Simulation summary

formula; symmetry; case; functional; remark; result
theta-aluminum(III) oxide; -; Hf–N complex (Hf(Al)–N(O)), lowest formation energy configuration for each q; r2SCAN meta-GGA; not checked against measurements; "lowest principal value of the force dipole tensor at defect charge q = -2, Fermi level at the top of the valence band (positive when it dilates the crystal) 16.6 eV; P2 (principal elastic dipole components ordered P1 ≤ P2 ≤ P3, positive = expansive), q = -2, EF = E_VBM 21.1 eV; largest principal value of the elastic dipole tensor in charge state -2 with the Fermi level at the VBM (positive for lattice expansion) 23.7 eV"
p(2×2)-reconstructed Si(100) slab (initially adsorbate-free, tilted dimers) with Cl added at a surface density of 10.2 nm⁻²; -; recoil ejection of Cl from the surface, kick along the outward normal to the Cl atom, which has 1 Cl-Si bond to the surface and is outermost, 1.18 nm² cell at 0 K, one trajectory after a recoil of 3.683 eV, the departing fragment being the kicked atoms with any ligands that hung on them, less any that have broken away; r2SCAN molecular dynamics; -; "Δz of the departing fragment at 13.4 fs 0.58 Å; Δz of the departing fragment at 25.2 fs 1.01 Å; Δz of the departing fragment at 46.36 fs 1.56 Å; Δz of the departing fragment at 81.38 fs 2.01 Å; Δz of the departing fragment at 152.93 fs 2.52 Å; Δz of the departing fragment at 220.49 fs 3.02 Å"
splitting of SiH3CH3* into CH3* and SiH3* on the silicon-terminated (10-12) face of NbSi2 already carrying 16.9 adsorbed niobium atoms per square nanometer; -; surface cell area 1.53 nm²; harmonic transition-state theory on r2SCAN+rVV10//rev-vdW-DF2; "the same calculation in rev-vdW-DF2 missed its lab check on clean surfaces' barriers; the surface itself rearranges; the layer rearranges into a lower form than its reference; an adsorbed state may be short-lived; the layer is metastable; only an estimate, as no saddle converged; may be too fast, as any rise to the separated fragments isn't counted"; base-10 logarithm of the per-site reverse rate constant in s⁻¹ at 300 °C and unit coverages 4.8
Ga dangling bond (backed by three N) with added NH2 near the interface of Al2O3 on Al0.25Ga0.75N(0001); -; 0.8 Å inside Al0.25Ga0.75N from interface 1, Al2O3/Al0.25Ga0.75N on the (0001) Ga face; TASK; "one site in one model; a metastable level in HSE06; the glass itself may hold the carrier; a lower structure may be missing; the passivant also bonds to other atoms; its depth differs with its charge; the same calculation in HSE06 missed its lab check"; (+1/0) charge transition level above the VBM of Al0.25Ga0.75N 0.03 eV
SiC (carborundum); P63mc; Ga substituting for Si at the C-core basal-plane 90° Shockley partial, 4H polytype, Burgers vector 1/3⟨1-100⟩, line along ⟨11-20⟩, glide plane (0001), core structure: glide set, with the single-period reconstruction, one defect per 12.3 Å of line; dielectric-dependent r2SCAN hybrid on r2SCAN geometries; the same calculation in r2SCAN missed its lab check in Si; Eb to the dislocation (q = -1, Eb > 0 attractive) 0.51 eV
HfO2; Pca21; Si on Hf's site next to a vacancy of O, charge -1, spin 1/2, on the O site with 3 Hf at a mean 2.10 Å, about C1 symmetry, nucleus: O with 3 Hf at 2.05 to 2.11 Å, 3.01 Å from the atom with the most spin; DD-PBE0 on HSE06 geometries; the electron may be partly the host's own; "¹⁷O isotropic hyperfine coupling constant -10.6 MHz; axial component of the ¹⁷O hyperfine tensor, (A∥ − A_iso)/2 -1.49 MHz; ¹⁷O quadrupolar coupling constant CQ 1.66 MHz; Voronoi spin population of the atom 0.022 electrons"
Rh (elemental rhodium); Fm-3m; aluminum as a solute on the (111) face, unreconstructed stepped (332) surface, 12.3 Å wide terraces, close-packed B steps with triangular microfacets, one first-layer Rh at the step bottom replaced by Al every 8.0 Å along the step; DFT (PBEsol); converged only to about 0.04 eV; change in work function (Φ − Φ_clean) 0.04 eV
aqueous cleavage of the Zn-O bond of Zn(OH)(H2O)2-OIn(OH)2(H2O) (a cluster model of an oxide of In, Ga, Zn or Sn, such as IGZO or ITO) by acid hydrolysis with H3O⁺; -; reactants plus 3 explicit H2O, etchant conc. 1 M, hydrolysis route; ωB97M-V/C-PCM//B3LYP-D4; "this method missed its lab check; includes the metal's uptake of water; the metal may hold too few waters; forms with a further bridge, which can be much lower, were left out"; "Gibbs free energy of activation for Zn–O bond cleavage at 25 °C relative to the separated reactants -46.6 kJ mol⁻¹; Gibbs free energy of the product complex relative to the separated reactants at 25 °C -58.7 kJ mol⁻¹"
decomposition of adsorbed C2H2 to adsorbed CHC and adsorbed H on silicon-terminated HfSi(210) (indexed with b < c < a); -; -; harmonic transition-state theory on optB88-vdW//rev-vdW-DF2; "the same calculation in rev-vdW-DF2 missed its lab check on barriers; the barrier may be too low, as DFT didn't follow the whole path"; "log10 of the forward rate coefficient in s⁻¹ at 200 °C 2.5; log10 of the forward rate coefficient in s⁻¹ at 300 °C 4.5; log10 of the forward rate coefficient in s⁻¹ at 400 °C 5.9; base-10 logarithm of the per-site reverse rate constant in s⁻¹ at 300 °C and unit coverages 7.9; log10 of the reactive sticking coefficient at 300 °C 0.0"
HfZrO4; Pc; C on O's site next to interstitial H, on the O site with 2 Hf + 2 Zr neighbours at a mean 2.19 Å, net spin 1 μB at charge -2 and 0 μB at charge -3, in a metastable form at charge -2; HISS; "one charge is never the lowest (negative U); the host also self-traps holes; such values missed their lab check"; "vertical photoluminescence energy for hole capture at charge -3 2.62 eV; optical ionization energy (vertical) for hole detrapping from charge -2 4.71 eV"
bare Ru(0001); -; "C atom (bonded to H and 2 N, and to Ru of the surface; one of 2 alike) of intact adsorbed 1,2,4-triazole, coverage 0.99 per nm²"; r2SCAN ΔSCF on r2SCAN+rVV10 geometries; not checked against measurements; "core-level C 1s binding-energy shift (relative to C bonded to H and 2 N in gaseous triazole, a mean over 2 such atoms, after adding the adsorbate-free surface's work function) -1.62 eV; initial-state part of the C 1s shift (relative to C bonded to H and 2 N in gaseous triazole, a mean over 2 such atoms, after adding the adsorbate-free surface's work function) 1.98 eV; final-state (screening) part of the C 1s shift (relative to C bonded to H and 2 N in gaseous triazole, a mean over 2 such atoms, after adding the adsorbate-free surface's work function) -3.60 eV"
added Co atom in a-AlN; -; charge state 0, averaged over the lowest-energy site in each cell; HSE06 on r2SCAN geometries; "not checked against measurements; a learned potential made the glass"; solution energy relative to a free Co atom -1.89 eV
substitutional W at the Ni site of the Σ5 (210)[001] symmetric tilt grain boundary in CsCl-type NiAl; -; substituted for the most compressed Ni atom, one solute atom per 0.73 nm² of grain boundary; r2SCAN meta-GGA; not checked against measurements; E_seg relative to a substitutional site in bulk NiAl (negative if bound) -0.36 eV
Ru2Al3; I4/mmm; structure type Os2Al3, shear plane (110), shear direction [1-10], other σij = 0; r2SCAN meta-GGA; -; "ΔV/V0 at shear strain γ = 18.6% 1.1 %; ΔV/V0 at shear strain γ = 19.2% 1.2 %; ΔV/V0 at shear strain γ = 20.1% 1.3 %; ΔV/V0 at shear strain γ = 21% 1.4 %"
adsorbed HCOOH on Mo(110) with preadsorbed (CH3)3CN at 2.9 per nm²; -; surface cell area 1.75 nm²; rev-vdW-DF2; this method missed its lab check on clean surfaces; adsorption energy, with more negative values meaning stronger binding -1.28 eV
Ge(110):H (1 H per top Ge); -; etch step (*Ge)(*GeH)2GeH + H2(g) → (*GeH)2GeH2 + *GeH (H2 breaking the Ge-Ge back bond), 1.36 nm² surface cell; r2SCAN+rVV10; this method missed its lab check on barriers; "forward barrier from the adsorbed state 2.57 eV; ETS (relative to separated reactants) 2.54 eV; reverse barrier 1.93 eV"
bare CoSi2(111), ending in a Si-Co-Si trilayer; -; ordered monolayer of the carboxylic acid C5H10O2 (R-COOH → RCOO* + ½ H2, R = butyl); rev-vdW-DF2; "this kind of calculation missed its lab check; at one density or more, includes a rearrangement of the surface"; packing density with the lowest energy per molecule among 3.28, 4.1 and 5.47 4.10 molecules/nm²
Zn2SnO4 (P4122) with Mo on 12.5% of the Zn sites (3.1×10²¹ cm⁻³); -; periodic array of neutral dopants, site beside 6 O, at the undoped r2SCAN lattice, no spin-orbit coupling; r2SCAN meta-GGA; the same calculation in HSE06 missed its lab check; "rigid-band blue shift of the absorption edge of the undoped host at the same electron density 1.912 eV; optical effective mass m*_opt from rigidly filling the undoped host's conduction band with as many electrons 0.591 m₀; rigid-band unscreened plasma energy of the pristine host at equal electron density 2.68 eV"
a-In-Zn-O (cation ratio In:Zn = 1:3); -; "O atom (bonded to 2 In and 2 Zn; 3.12 Å from the defect) at interstitial H (charge +1; as a hydroxyl; nearest metals Zn at 2.2 Å, Zn at 2.5 Å, In at 2.7 Å, In at 2.8 Å and Zn at 2.8 Å)"; r2SCAN meta-GGA; "not checked against measurements; a learned potential made the glass; without the cell's charged background, about 0.2 eV higher per unit of positive charge; with the core hole its sign may differ"; "O 1s XPS binding energy shift (initial-state approximation) referenced to the mean of all O sites in the defect-free film 0.35 eV; initial-state ΔBE(O 1s) vs. the same atom without the defect 0.12 eV"
GeS2 glass; -; reaction S-S + HBr → S-Br + H-S of one molecule with one S-S bond, at one 2.06 Å bond picked for a low transition state, with the attacked S bonded to 1 S and 1 Ge, and the leaving S to 2 S at an angle of 107° to the bond; transition-state theory on r2SCAN+rVV10; "not checked against measurements; a learned potential made the glass; the highest of 3 saddles; a higher saddle may lie on the way; no tunnelling or back reaction"; log₁₀(k0/s⁻¹) at 900 °C, with the zero-point term absorbed into the prefactor k0 12.4
quartz (silicon(IV) oxide); P3221; Al–Cu complex (Al(Si)–Cu(i)), lowest formation energy configuration for each q; HSE06 hybrid DFT; not checked against measurements; "formation energy relative to the unstrained crystal at -1.5% hydrostatic volume strain, defect charge 0 66 meV; formation energy relative to the unstrained crystal at +1.5% hydrostatic volume strain, defect charge 0 -62 meV; formation energy at -2% (001) biaxial strain relative to the unstrained crystal, q = 0 197 meV; formation energy at +2% (001) biaxial strain relative to the unstrained crystal, q = 0 -176 meV; formation energy at -1% strain under [100] uniaxial stress relative to the unstrained crystal, charge state 0, energetically most favourable orientation 30 meV; formation energy at +1% strain under [100] uniaxial stress relative to the unstrained crystal, charge state 0, energetically most favourable orientation -57 meV"
a-In-Zn-O (cation ratio In:Zn = 1:1); -; "O atom (bonded to 1 In and 3 Zn; 2.90 Å from the defect) at an O vacancy (charge +2; the missing O was bonded to 1 In and 2 Zn; nearest metals Zn at 2.1 Å, Zn at 2.1 Å, In at 2.5 Å, In at 3.4 Å and Zn at 3.5 Å)"; HSE06 on r2SCAN geometries; "such values missed their lab check; a learned potential made the glass"; ¹⁷O quadrupolar coupling constant C_Q -2.44 MHz
a-In-Ga-O (cation ratio In:Ga = 1:1); -; Ga atom (bonded to 4 O at 1.80 to 1.92 Å), defect-free quenched configuration #6; r2SCAN meta-GGA; "such values missed their lab check; a learned potential made the glass; the sign means little, as η is near 1"; "⁷¹Ga quadrupole coupling constant (C_Q) -26.1 MHz; quadrupolar asymmetry parameter ηQ 0.93"
monoclinic zirconium(IV) oxide; P21/c; La–N complex (La(Zr)–N(O)), charge +1, spin 1/2, on the O site with 3 Zr at a mean 2.09 Å, about C1 symmetry, nucleus: Zr with 6 O at 2.06 to 2.29 Å and 1 N at 2.31 Å, 2.31 Å from the atom with the most spin; r2SCAN on HSE06 geometries; "the isotropic part is numerically unsure by about 3 MHz; the isotropic part lacks core polarization; in a test radical the isotropic part was over 25% off the all-electron value"; a_iso(⁹¹Zr) 10.8 MHz